Relaxed structures from a DFT study of Ru(CH2CHCHCH2)(CO)3 adsorbed on Ru(0001) precovered with 7.5 CO per nm²

They can include metastable forms and reference structures, such as a clean host or a free molecule. Learned potentials proposed many of the starting structures, and made any amorphous part.

A slab (C19H6O15Ru101), relaxed in rev-vdW-DF2 with the first 50 atoms held:
141
Lattice="13.5531 0 0 -6.7765 11.7373 0 0 0 27.5" pbc="T T F"
Ru 0 1.565 6
Ru 2.711 1.565 6
Ru 5.421 1.565 6
Ru 8.132 1.565 6
Ru 10.842 1.565 6
Ru -1.355 3.912 6
Ru 1.355 3.912 6
Ru 4.066 3.912 6
Ru 6.777 3.912 6
Ru 9.487 3.912 6
Ru -2.711 6.26 6
Ru 0 6.26 6
Ru 2.711 6.26 6
Ru 5.421 6.26 6
Ru 8.132 6.26 6
Ru -4.066 8.607 6
Ru -1.355 8.607 6
Ru 1.355 8.607 6
Ru 4.066 8.607 6
Ru 6.776 8.607 6
Ru -5.421 10.955 6
Ru -2.711 10.955 6
Ru 0 10.955 6
Ru 2.711 10.955 6
Ru 5.421 10.955 6
Ru 1.355 0.782 8.138
Ru 4.066 0.782 8.138
Ru 6.777 0.782 8.138
Ru 9.487 0.782 8.138
Ru 12.198 0.782 8.138
Ru 0 3.13 8.138
Ru 2.711 3.13 8.138
Ru 5.421 3.13 8.138
Ru 8.132 3.13 8.138
Ru 10.843 3.13 8.138
Ru -1.355 5.477 8.138
Ru 1.355 5.477 8.138
Ru 4.066 5.477 8.138
Ru 6.777 5.477 8.138
Ru 9.487 5.477 8.138
Ru -2.711 7.825 8.138
Ru 0 7.825 8.138
Ru 2.711 7.825 8.138
Ru 5.421 7.825 8.138
Ru 8.132 7.825 8.138
Ru -4.066 10.172 8.138
Ru -1.355 10.172 8.138
Ru 1.355 10.172 8.138
Ru 4.066 10.172 8.138
Ru 6.777 10.172 8.138
Ru -0.002 1.57 10.239
Ru -1.368 3.903 10.241
Ru -2.704 6.267 10.238
Ru 2.715 6.272 10.236
Ru 5.422 6.264 10.248
Ru 8.127 6.265 10.248
Ru -4.057 8.603 10.249
Ru -1.359 8.598 10.239
Ru 4.067 8.597 10.246
Ru 5.431 10.939 10.245
Ru -2.72 10.951 10.239
Ru 2.704 1.573 10.26
Ru 5.448 1.585 10.269
Ru 8.106 1.577 10.286
Ru 10.846 1.587 10.265
Ru 1.357 3.905 10.254
Ru 4.082 3.898 10.261
Ru 6.776 3.882 10.288
Ru 9.492 3.89 10.277
Ru 0.004 6.254 10.255
Ru 1.366 8.609 10.258
Ru 6.785 8.606 10.279
Ru -5.417 10.947 10.259
Ru 2.712 10.944 10.264
Ru 0.011 10.962 10.265
Ru 4.029 0.754 12.303
Ru 9.535 0.752 12.315
Ru 2.686 3.158 12.338
Ru 1.389 5.483 12.285
Ru 6.774 5.516 12.323
Ru 1.343 10.18 12.34
Ru 4.083 10.209 12.331
Ru 1.347 0.824 12.422
Ru 12.179 0.756 12.396
Ru 0.039 3.135 12.437
Ru 10.844 3.133 12.371
Ru -1.343 5.495 12.441
Ru 4.023 5.463 12.402
Ru 9.494 5.463 12.372
Ru -2.698 7.818 12.38
Ru -0.019 7.802 12.438
Ru 8.133 7.812 12.441
Ru -4.053 10.175 12.433
Ru -1.354 10.174 12.379
Ru 6.767 10.216 12.36
Ru 6.788 0.725 12.507
Ru 5.392 3.135 12.501
Ru 8.157 3.14 12.486
Ru 2.714 7.818 12.466
Ru 5.437 7.843 12.456
C 4.104 8.617 13.842
C 1.327 2.324 13.914
C -1.211 3.962 13.865
C -4.006 8.53 13.865
C 1.305 8.473 13.866
C -5.281 11.119 13.871
C 8.247 1.204 13.986
C 5.145 1.498 13.97
C 6.807 4.107 14.023
C -1.09 6.891 13.983
C 6.79 7.984 14.008
C 12.117 0.68 14.301
C 3.797 5.457 14.288
C 9.577 5.47 14.279
C -1.334 10.169 14.284
O 4.124 0.956 14.436
O 9.256 0.646 14.46
O 6.771 5.263 14.466
Ru 6.772 2.303 14.765
O -1.43 3.813 15.024
O -3.896 8.533 15.044
O 1.295 8.778 15.013
O 4.087 8.95 14.982
O -5.458 11.005 15.035
O 1.515 2.437 15.077
O -1.168 6.932 15.157
O 6.8 8.08 15.176
O 3.656 5.464 15.435
O 9.634 5.488 15.429
O -1.312 10.173 15.436
O 12.088 0.642 15.45
H 9.263 2.728 16.213
H 4.378 2.989 16.256
C 8.198 2.821 16.436
C 5.451 2.97 16.458
H 7.965 0.67 16.825
H 5.455 0.805 16.844
C 7.473 1.643 16.752
C 6.048 1.718 16.761
H 7.883 3.799 16.799
H 5.871 3.907 16.826

A slab (C19H6O15Ru101), relaxed in rev-vdW-DF2 with the first 50 atoms held:
141
Lattice="13.5531 0 0 -6.7765 11.7373 0 0 0 27.5" pbc="T T F"
Ru 0 1.565 6
Ru 2.711 1.565 6
Ru 5.421 1.565 6
Ru 8.132 1.565 6
Ru 10.842 1.565 6
Ru -1.355 3.912 6
Ru 1.355 3.912 6
Ru 4.066 3.912 6
Ru 6.777 3.912 6
Ru 9.487 3.912 6
Ru -2.711 6.26 6
Ru 0 6.26 6
Ru 2.711 6.26 6
Ru 5.421 6.26 6
Ru 8.132 6.26 6
Ru -4.066 8.607 6
Ru -1.355 8.607 6
Ru 1.355 8.607 6
Ru 4.066 8.607 6
Ru 6.776 8.607 6
Ru -5.421 10.955 6
Ru -2.711 10.955 6
Ru 0 10.955 6
Ru 2.711 10.955 6
Ru 5.421 10.955 6
Ru 1.355 0.782 8.138
Ru 4.066 0.782 8.138
Ru 6.777 0.782 8.138
Ru 9.487 0.782 8.138
Ru 12.198 0.782 8.138
Ru 0 3.13 8.138
Ru 2.711 3.13 8.138
Ru 5.421 3.13 8.138
Ru 8.132 3.13 8.138
Ru 10.843 3.13 8.138
Ru -1.355 5.477 8.138
Ru 1.355 5.477 8.138
Ru 4.066 5.477 8.138
Ru 6.777 5.477 8.138
Ru 9.487 5.477 8.138
Ru -2.711 7.825 8.138
Ru 0 7.825 8.138
Ru 2.711 7.825 8.138
Ru 5.421 7.825 8.138
Ru 8.132 7.825 8.138
Ru -4.066 10.172 8.138
Ru -1.355 10.172 8.138
Ru 1.355 10.172 8.138
Ru 4.066 10.172 8.138
Ru 6.777 10.172 8.138
Ru -0.002 1.556 10.221
Ru 10.847 1.563 10.233
Ru 2.709 6.265 10.235
Ru 8.136 6.259 10.242
Ru -4.073 8.607 10.247
Ru -1.356 8.626 10.243
Ru -5.424 10.947 10.249
Ru 2.718 10.937 10.249
Ru 2.702 1.569 10.264
Ru 5.453 1.586 10.286
Ru 8.115 1.575 10.272
Ru -1.344 3.903 10.256
Ru 1.361 3.91 10.26
Ru 4.066 3.89 10.269
Ru 6.774 3.889 10.287
Ru 9.48 3.912 10.302
Ru -2.731 6.263 10.257
Ru 0.007 6.27 10.266
Ru 5.416 6.277 10.253
Ru 1.356 8.595 10.251
Ru 4.075 8.612 10.271
Ru 6.771 8.611 10.253
Ru -2.706 10.947 10.258
Ru 5.421 10.948 10.253
Ru -0.017 10.974 10.277
Ru 9.532 0.744 12.304
Ru 4.026 0.767 12.307
Ru 2.724 3.137 12.325
Ru -1.36 5.474 12.307
Ru 6.763 5.523 12.324
Ru 0.004 7.824 12.34
Ru -1.355 10.158 12.314
Ru 1.356 0.819 12.393
Ru 12.183 0.835 12.39
Ru 0.005 3.153 12.366
Ru 10.85 3.158 12.369
Ru 4.055 5.449 12.378
Ru 9.515 5.483 12.373
Ru -2.66 7.821 12.433
Ru 2.677 7.809 12.437
Ru 5.423 7.826 12.376
Ru 8.136 7.801 12.4
Ru -4.041 10.163 12.398
Ru 1.319 10.17 12.386
Ru 4.053 10.179 12.373
Ru 6.755 10.182 12.394
Ru 6.775 0.737 12.521
Ru 5.397 3.142 12.502
Ru 8.153 3.151 12.52
Ru 1.319 5.496 12.488
C 3.979 8.573 13.816
C 5.261 1.393 13.94
C 10.382 4.366 13.917
C 1.427 7.055 13.933
C 8.335 1.43 13.959
C 6.798 4.162 14.049
C 0.498 4.369 13.972
C 1.492 1.259 14.239
C 12.042 1.372 14.214
C 3.874 5.339 14.271
C -2.193 7.622 14.263
C 8.214 7.621 14.29
C -3.827 10.176 14.289
C 0.968 10.167 14.257
C 6.645 10.312 14.293
O 4.25 0.845 14.434
O 9.34 0.861 14.435
O 6.781 5.323 14.478
Ru 6.783 2.355 14.781
O 4.123 8.663 14.995
O 0.372 4.301 15.142
O 10.445 4.511 15.09
O 1.247 7.163 15.096
O 11.994 1.621 15.343
O 1.579 1.489 15.368
O 3.76 5.3 15.419
O -1.943 7.504 15.387
O 8.268 7.537 15.439
O -3.706 10.186 15.436
O 0.762 10.167 15.396
O 6.596 10.382 15.443
H 4.308 2.795 16.244
H 9.191 2.92 16.306
C 5.374 2.851 16.47
C 8.12 2.921 16.507
C 6.062 1.639 16.74
H 5.542 0.679 16.772
H 8.055 0.746 16.809
C 7.487 1.677 16.761
H 5.714 3.802 16.882
H 7.721 3.856 16.899

A slab (C19H6O15Ru101), relaxed in rev-vdW-DF2 with the first 50 atoms held:
141
Lattice="13.5531 0 0 -6.7765 11.7373 0 0 0 27.5" pbc="T T F"
Ru 0 1.565 6
Ru 2.711 1.565 6
Ru 5.421 1.565 6
Ru 8.132 1.565 6
Ru 10.842 1.565 6
Ru -1.355 3.912 6
Ru 1.355 3.912 6
Ru 4.066 3.912 6
Ru 6.777 3.912 6
Ru 9.487 3.912 6
Ru -2.711 6.26 6
Ru 0 6.26 6
Ru 2.711 6.26 6
Ru 5.421 6.26 6
Ru 8.132 6.26 6
Ru -4.066 8.607 6
Ru -1.355 8.607 6
Ru 1.355 8.607 6
Ru 4.066 8.607 6
Ru 6.776 8.607 6
Ru -5.421 10.955 6
Ru -2.711 10.955 6
Ru 0 10.955 6
Ru 2.711 10.955 6
Ru 5.421 10.955 6
Ru 1.355 0.782 8.138
Ru 4.066 0.782 8.138
Ru 6.777 0.782 8.138
Ru 9.487 0.782 8.138
Ru 12.198 0.782 8.138
Ru 0 3.13 8.138
Ru 2.711 3.13 8.138
Ru 5.421 3.13 8.138
Ru 8.132 3.13 8.138
Ru 10.843 3.13 8.138
Ru -1.355 5.477 8.138
Ru 1.355 5.477 8.138
Ru 4.066 5.477 8.138
Ru 6.777 5.477 8.138
Ru 9.487 5.477 8.138
Ru -2.711 7.825 8.138
Ru 0 7.825 8.138
Ru 2.711 7.825 8.138
Ru 5.421 7.825 8.138
Ru 8.132 7.825 8.138
Ru -4.066 10.172 8.138
Ru -1.355 10.172 8.138
Ru 1.355 10.172 8.138
Ru 4.066 10.172 8.138
Ru 6.777 10.172 8.138
Ru 10.84 1.567 10.247
Ru 6.773 3.896 10.229
Ru 9.493 3.929 10.245
Ru -0.004 6.265 10.247
Ru 5.422 6.266 10.238
Ru 8.148 6.256 10.247
Ru -1.349 8.596 10.241
Ru 1.358 8.592 10.244
Ru 6.773 8.599 10.22
Ru -5.425 10.953 10.221
Ru 5.42 10.958 10.242
Ru 8.126 1.546 10.251
Ru 0.001 1.555 10.285
Ru 2.717 1.567 10.27
Ru 5.432 1.566 10.274
Ru -1.348 3.894 10.267
Ru 1.347 3.9 10.266
Ru 4.074 3.912 10.289
Ru -2.711 6.259 10.267
Ru 2.709 6.264 10.251
Ru -4.07 8.616 10.267
Ru 4.07 8.597 10.25
Ru -2.708 10.945 10.259
Ru -0.008 10.954 10.27
Ru 2.714 10.95 10.268
Ru 9.5 0.781 12.334
Ru 0.028 3.106 12.318
Ru 10.82 3.116 12.322
Ru 9.474 5.468 12.347
Ru 4.058 10.184 12.343
Ru 6.767 10.198 12.315
Ru 4.035 0.748 12.351
Ru 1.377 0.785 12.387
Ru 12.178 0.796 12.428
Ru 2.688 3.115 12.356
Ru 8.137 3.115 12.409
Ru -1.365 5.406 12.427
Ru 1.348 5.421 12.419
Ru 4.075 5.479 12.379
Ru 6.79 5.453 12.37
Ru -2.714 7.793 12.436
Ru 8.16 7.795 12.41
Ru -1.353 10.148 12.371
Ru 6.781 0.778 12.455
Ru 5.425 3.128 12.471
Ru 0.014 7.791 12.459
Ru 2.736 7.771 12.453
Ru 5.422 7.828 12.488
Ru -4.019 10.2 12.477
Ru 1.381 10.18 12.461
C 5.374 1.565 13.836
C 6.814 8.648 13.771
C 4.229 4.108 13.888
C -4.122 7.209 13.923
C 2.783 10.366 13.941
C 0.058 10.872 13.87
C 4.163 7.402 14.021
C 1.331 7.846 14.018
C -1.372 7.983 13.987
C 10.962 1.588 14.149
H 10.789 2.687 14.332
C 8.148 2.95 14.294
C -1.686 5.039 14.259
C 1.275 5.022 14.283
C 6.787 5.573 14.28
C -3.701 10.221 14.39
C 1.701 1.02 14.502
H 10.093 1.029 14.547
Ru -5.752 10.955 14.54
C 12.269 1.193 14.633
H -0.621 2.031 14.888
O 5.178 1.429 14.999
O 6.986 8.976 14.961
O -0.105 10.817 15.041
O 4.068 4.075 15.056
O 9.436 6.993 15.084
O 2.86 10.462 15.117
O 2.057 1.933 15.168
O 4.137 7.297 15.192
O 1.375 7.904 15.188
O -1.4 8.068 15.157
H 5.076 10.863 15.19
C 5.77 11.692 15.334
O 8.189 2.832 15.444
O -1.872 4.826 15.383
O 1.221 4.827 15.417
O 6.773 5.651 15.427
O -3.231 10.151 15.463
C 6.733 11.586 16.349
H 0.443 0.737 16.759
H 6.716 10.698 16.987

A slab (C19H6O15Ru101), relaxed in rev-vdW-DF2 with the first 50 atoms held:
141
Lattice="13.5531 0 0 -6.7765 11.7373 0 0 0 27.5" pbc="T T F"
Ru 0 1.565 6
Ru 2.711 1.565 6
Ru 5.421 1.565 6
Ru 8.132 1.565 6
Ru 10.842 1.565 6
Ru -1.355 3.912 6
Ru 1.355 3.912 6
Ru 4.066 3.912 6
Ru 6.777 3.912 6
Ru 9.487 3.912 6
Ru -2.711 6.26 6
Ru 0 6.26 6
Ru 2.711 6.26 6
Ru 5.421 6.26 6
Ru 8.132 6.26 6
Ru -4.066 8.607 6
Ru -1.355 8.607 6
Ru 1.355 8.607 6
Ru 4.066 8.607 6
Ru 6.776 8.607 6
Ru -5.421 10.955 6
Ru -2.711 10.955 6
Ru 0 10.955 6
Ru 2.711 10.955 6
Ru 5.421 10.955 6
Ru 1.355 0.782 8.138
Ru 4.066 0.782 8.138
Ru 6.777 0.782 8.138
Ru 9.487 0.782 8.138
Ru 12.198 0.782 8.138
Ru 0 3.13 8.138
Ru 2.711 3.13 8.138
Ru 5.421 3.13 8.138
Ru 8.132 3.13 8.138
Ru 10.843 3.13 8.138
Ru -1.355 5.477 8.138
Ru 1.355 5.477 8.138
Ru 4.066 5.477 8.138
Ru 6.777 5.477 8.138
Ru 9.487 5.477 8.138
Ru -2.711 7.825 8.138
Ru 0 7.825 8.138
Ru 2.711 7.825 8.138
Ru 5.421 7.825 8.138
Ru 8.132 7.825 8.138
Ru -4.066 10.172 8.138
Ru -1.355 10.172 8.138
Ru 1.355 10.172 8.138
Ru 4.066 10.172 8.138
Ru 6.777 10.172 8.138
Ru -1.342 3.908 10.237
Ru 4.07 3.909 10.246
Ru 2.71 6.274 10.235
Ru -4.053 8.61 10.233
Ru -1.366 8.608 10.244
Ru 4.064 8.595 10.239
Ru -5.441 10.937 10.232
Ru 5.434 10.947 10.248
Ru -0.001 1.568 10.257
Ru 2.704 1.566 10.273
Ru 5.442 1.582 10.275
Ru 8.117 1.569 10.286
Ru 10.831 1.562 10.252
Ru 1.359 3.896 10.258
Ru 6.781 3.879 10.288
Ru 9.481 3.904 10.263
Ru -2.709 6.268 10.282
Ru -0.006 6.261 10.251
Ru 5.425 6.266 10.252
Ru 8.137 6.262 10.266
Ru 1.372 8.609 10.257
Ru 6.761 8.617 10.254
Ru -2.707 10.95 10.251
Ru 0.006 10.957 10.281
Ru 2.704 10.955 10.263
Ru 4.033 0.755 12.306
Ru 9.534 0.755 12.33
Ru 2.69 3.148 12.35
Ru -1.337 5.472 12.337
Ru 6.772 5.505 12.321
Ru 9.498 5.478 12.325
Ru 1.344 0.801 12.356
Ru 12.217 0.772 12.394
Ru 0.017 3.132 12.357
Ru 10.867 3.17 12.412
Ru 1.353 5.453 12.393
Ru 4.07 5.497 12.414
Ru -0.03 7.801 12.427
Ru 2.719 7.815 12.372
Ru 5.405 7.823 12.362
Ru 8.171 7.822 12.418
Ru 4.069 10.143 12.393
Ru -4.082 10.203 12.387
Ru -1.358 10.182 12.407
Ru 1.363 10.166 12.361
Ru 6.775 10.179 12.37
Ru 6.797 0.743 12.527
Ru 5.395 3.142 12.459
Ru 8.146 3.179 12.492
Ru -2.709 7.772 12.47
C 1.321 8.469 13.817
C 6.804 8.469 13.812
C 5.165 1.584 13.935
C 1.501 2.176 13.854
C -1.297 7.182 13.934
C 9.366 7.176 13.933
C 8.247 1.242 14
C 7.088 4.202 14.093
C 12.334 0.766 14.293
C 10.975 3.575 14.258
C 1.215 5.319 14.288
C 4.148 5.882 14.269
C 4.02 9.97 14.291
C -1.222 10.231 14.302
C -4.298 10.409 14.271
O 4.167 1.011 14.427
O 9.271 0.718 14.475
O 7.008 5.364 14.489
Ru 6.791 2.389 14.764
O 1.512 2.28 15.034
O 1.422 8.613 14.994
O 6.679 8.588 14.988
O 9.395 6.94 15.089
O -1.31 6.981 15.098
O 12.401 0.782 15.444
O 11.049 3.814 15.39
O 1.139 5.25 15.436
O 4.193 6.092 15.407
O 3.999 9.882 15.438
O -4.41 10.511 15.414
O -1.136 10.262 15.453
H 4.399 3.333 16.117
H 9.212 2.506 16.368
C 5.45 3.194 16.382
C 8.156 2.724 16.523
H 5.182 1.042 16.745
C 5.88 1.88 16.709
C 7.282 1.637 16.783
H 5.947 4.077 16.786
H 7.653 0.613 16.872
H 7.934 3.73 16.883

A slab (C19H6O15Ru101), relaxed in rev-vdW-DF2 with the first 50 atoms held:
141
Lattice="13.5531 0 0 -6.7765 11.7373 0 0 0 27.5" pbc="T T F"
Ru 0 1.565 6
Ru 2.711 1.565 6
Ru 5.421 1.565 6
Ru 8.132 1.565 6
Ru 10.842 1.565 6
Ru -1.355 3.912 6
Ru 1.355 3.912 6
Ru 4.066 3.912 6
Ru 6.777 3.912 6
Ru 9.487 3.912 6
Ru -2.711 6.26 6
Ru 0 6.26 6
Ru 2.711 6.26 6
Ru 5.421 6.26 6
Ru 8.132 6.26 6
Ru -4.066 8.607 6
Ru -1.355 8.607 6
Ru 1.355 8.607 6
Ru 4.066 8.607 6
Ru 6.776 8.607 6
Ru -5.421 10.955 6
Ru -2.711 10.955 6
Ru 0 10.955 6
Ru 2.711 10.955 6
Ru 5.421 10.955 6
Ru 1.355 0.782 8.138
Ru 4.066 0.782 8.138
Ru 6.777 0.782 8.138
Ru 9.487 0.782 8.138
Ru 12.198 0.782 8.138
Ru 0 3.13 8.138
Ru 2.711 3.13 8.138
Ru 5.421 3.13 8.138
Ru 8.132 3.13 8.138
Ru 10.843 3.13 8.138
Ru -1.355 5.477 8.138
Ru 1.355 5.477 8.138
Ru 4.066 5.477 8.138
Ru 6.777 5.477 8.138
Ru 9.487 5.477 8.138
Ru -2.711 7.825 8.138
Ru 0 7.825 8.138
Ru 2.711 7.825 8.138
Ru 5.421 7.825 8.138
Ru 8.132 7.825 8.138
Ru -4.066 10.172 8.138
Ru -1.355 10.172 8.138
Ru 1.355 10.172 8.138
Ru 4.066 10.172 8.138
Ru 6.777 10.172 8.138
Ru 1.376 8.606 10.249
Ru 0.012 1.554 10.27
Ru 2.699 1.563 10.26
Ru 5.436 1.575 10.268
Ru 8.144 1.559 10.264
Ru 10.841 1.577 10.272
Ru -1.369 3.907 10.266
Ru 1.387 3.921 10.265
Ru 4.069 3.895 10.267
Ru 6.767 3.928 10.257
Ru 9.498 3.902 10.254
Ru 0.009 6.243 10.265
Ru -2.692 6.263 10.257
Ru 2.7 6.271 10.269
Ru 5.442 6.262 10.269
Ru 8.121 6.253 10.257
Ru -4.067 8.592 10.252
Ru -1.352 8.623 10.256
Ru 4.064 8.584 10.251
Ru 6.791 8.608 10.263
Ru -0.011 10.95 10.266
Ru 5.427 10.949 10.262
Ru -5.416 10.966 10.268
Ru -2.697 10.956 10.257
Ru 2.715 10.97 10.253
Ru 6.803 0.786 12.317
Ru 2.726 3.123 12.334
Ru 5.422 3.15 12.322
Ru -1.358 5.479 12.312
Ru 1.376 5.473 12.321
Ru 6.787 5.462 12.32
Ru -2.701 7.818 12.306
Ru 2.723 7.823 12.323
Ru -1.347 10.145 12.321
Ru 1.375 0.788 12.371
Ru 4.107 0.799 12.422
Ru 9.479 0.778 12.381
Ru 12.244 0.768 12.449
Ru 8.104 3.128 12.432
Ru 10.849 3.142 12.386
Ru 0.033 3.169 12.424
Ru 4.084 5.494 12.437
Ru 9.519 5.491 12.435
Ru 0.003 7.799 12.439
Ru 5.418 7.815 12.37
Ru 8.173 7.802 12.377
Ru 4.041 10.137 12.398
Ru -4.013 10.153 12.422
Ru 1.344 10.193 12.435
Ru 6.793 10.186 12.448
C 10.917 1.535 13.815
C 6.818 8.621 13.805
C 6.636 11.656 13.945
C 4.783 0.746 14.196
C 7.851 3.011 14.31
C -0.116 3.608 14.262
C 9.679 5.64 14.318
C 4.082 5.946 14.272
C -0.033 7.48 14.306
C 3.986 9.945 14.296
C -3.908 10.042 14.316
C 1.03 10.455 14.288
O 10.738 1.635 14.989
O 6.823 8.415 14.979
O -6.763 11.723 15.117
H 2.852 3.775 15.189
O 5.181 0.666 15.285
O -0.244 3.876 15.384
O 4.072 6.234 15.397
O -0.053 7.286 15.447
O 3.977 9.843 15.444
O 0.852 10.595 15.423
O 7.693 2.943 15.453
O 9.775 5.724 15.467
O -3.851 9.976 15.467
H 1.431 1.765 15.593
C 3.147 3.058 15.966
C 2.331 1.912 16.191
H 4.717 4.288 16.816
C 4.208 3.328 16.881
C 2.592 1.094 17.325
H 4.823 2.508 17.256
H 1.854 0.331 17.575
H 3.616 0.858 17.615
Ru 2.23 3.236 17.956
C 2.016 5.145 18.033
O 1.903 6.289 18.078
C 0.396 2.931 18.452
O -0.696 2.726 18.748
C 3.01 2.992 19.685
O 3.525 2.81 20.698

A slab (C19H6O15Ru101), relaxed in rev-vdW-DF2 with the first 50 atoms held:
141
Lattice="13.5531 0 0 -6.7765 11.7373 0 0 0 27.5" pbc="T T F"
Ru 0 1.565 6
Ru 2.711 1.565 6
Ru 5.421 1.565 6
Ru 8.132 1.565 6
Ru 10.842 1.565 6
Ru -1.355 3.912 6
Ru 1.355 3.912 6
Ru 4.066 3.912 6
Ru 6.777 3.912 6
Ru 9.487 3.912 6
Ru -2.711 6.26 6
Ru 0 6.26 6
Ru 2.711 6.26 6
Ru 5.421 6.26 6
Ru 8.132 6.26 6
Ru -4.066 8.607 6
Ru -1.355 8.607 6
Ru 1.355 8.607 6
Ru 4.066 8.607 6
Ru 6.776 8.607 6
Ru -5.421 10.955 6
Ru -2.711 10.955 6
Ru 0 10.955 6
Ru 2.711 10.955 6
Ru 5.421 10.955 6
Ru 1.355 0.782 8.138
Ru 4.066 0.782 8.138
Ru 6.777 0.782 8.138
Ru 9.487 0.782 8.138
Ru 12.198 0.782 8.138
Ru 0 3.13 8.138
Ru 2.711 3.13 8.138
Ru 5.421 3.13 8.138
Ru 8.132 3.13 8.138
Ru 10.843 3.13 8.138
Ru -1.355 5.477 8.138
Ru 1.355 5.477 8.138
Ru 4.066 5.477 8.138
Ru 6.777 5.477 8.138
Ru 9.487 5.477 8.138
Ru -2.711 7.825 8.138
Ru 0 7.825 8.138
Ru 2.711 7.825 8.138
Ru 5.421 7.825 8.138
Ru 8.132 7.825 8.138
Ru -4.066 10.172 8.138
Ru -1.355 10.172 8.138
Ru 1.355 10.172 8.138
Ru 4.066 10.172 8.138
Ru 6.777 10.172 8.138
Ru 0 1.565 10.22
Ru 8.117 1.573 10.238
Ru 1.364 3.905 10.237
Ru 9.505 3.891 10.236
Ru -2.699 6.26 10.247
Ru 2.739 6.258 10.241
Ru 6.787 8.609 10.249
Ru 2.722 1.573 10.258
Ru 5.422 1.562 10.253
Ru 10.851 1.567 10.265
Ru -1.342 3.905 10.257
Ru 4.083 3.908 10.313
Ru 6.779 3.908 10.264
Ru 5.416 6.246 10.272
Ru -0.002 6.276 10.257
Ru 8.129 6.281 10.252
Ru -4.074 8.613 10.278
Ru -1.347 8.588 10.258
Ru 1.349 8.596 10.258
Ru 4.069 8.623 10.253
Ru -5.414 10.946 10.251
Ru -2.73 10.943 10.255
Ru 0.023 10.946 10.252
Ru 2.721 10.963 10.298
Ru 5.4 10.958 10.257
Ru 4.023 0.734 12.333
Ru 6.804 5.505 12.343
Ru 1.356 10.14 12.345
Ru 4.091 10.163 12.343
Ru 6.759 0.73 12.368
Ru 1.338 0.816 12.403
Ru 12.17 0.765 12.358
Ru 0.008 3.124 12.365
Ru 2.689 3.134 12.371
Ru 10.814 3.133 12.371
Ru 8.193 3.167 12.357
Ru -1.346 5.485 12.444
Ru 1.377 5.465 12.382
Ru 4.058 5.487 12.386
Ru 9.486 5.467 12.359
Ru -2.683 7.809 12.44
Ru -0.014 7.812 12.366
Ru 2.713 7.83 12.42
Ru 5.433 7.816 12.422
Ru 8.124 7.816 12.377
Ru -4.062 10.179 12.377
Ru -1.346 10.152 12.375
Ru 6.775 10.185 12.398
Ru 9.461 0.826 12.572
Ru 5.449 3.086 12.613
C -1.304 3.888 13.811
C 4.041 3.956 13.848
C -4.035 8.583 13.809
C -1.351 6.958 13.927
C 8.183 0.078 13.956
C 10.93 0.554 13.975
C 5.386 1.388 13.969
C 7.036 3.877 13.972
C 1.361 1.318 14.239
C 1.304 5.341 14.288
C 9.595 5.543 14.265
C 5.543 7.567 14.301
C 2.584 8.038 14.304
C -1.341 10.043 14.278
C 6.78 10.321 14.298
O 4.369 0.891 14.482
O 6.945 4.997 14.497
Ru 7.214 1.961 14.635
O 1.405 10.764 14.594
O -1.408 3.712 14.986
O 3.88 4.061 15.026
O -4.179 8.671 14.989
O -1.217 7.054 15.098
O 11.047 0.46 15.15
O 1.379 1.572 15.368
O 1.24 5.269 15.435
O 9.684 5.608 15.411
O 5.606 7.431 15.445
O 2.512 8.155 15.45
O -1.343 9.986 15.428
O 6.776 10.393 15.448
H 9.809 2.778 15.791
C 8.77 2.713 16.12
H 4.971 2.299 16.4
H 8.924 0.576 16.526
C 8.274 1.452 16.515
C 6.051 2.432 16.456
H 8.338 3.641 16.491
C 6.865 1.29 16.686
H 6.442 0.295 16.84
H 6.369 3.427 16.771
